{"formula": "Mg₅AgGa₄", "sg": "P4/mmm, No. 123", "xc": "r²SCAN", "resistivity times mean free path along worst axis [×10⁻¹⁶ Ω m²]": 10.7}
{"formula": "BaCu₂Zn₃", "sg": "P6/mmm, No. 191", "xc": "r²SCAN", "resistivity times mean free path along worst axis [×10⁻¹⁶ Ω m²]": 15.0}
{"formula": "Nb₂MoCr", "sg": "P4/mmm, No. 123", "xc": "r²SCAN", "resistivity times mean free path along worst axis [×10⁻¹⁶ Ω m²]": 14.6}
{"formula": "CaLa₂Pt₄Ge₃", "sg": "P4̄m2, No. 115", "xc": "r²SCAN", "resistivity times mean free path along worst axis [×10⁻¹⁶ Ω m²]": 24.5}